[PBE+D3(BJ)] BiAsF₁₀ [P4/m, no. 83] (remark: doubtful: the cell and its end members may not have kept one structure): energy of mixing from BiF5 and AsF5 in the I4/m structure = 32.51 meV/atom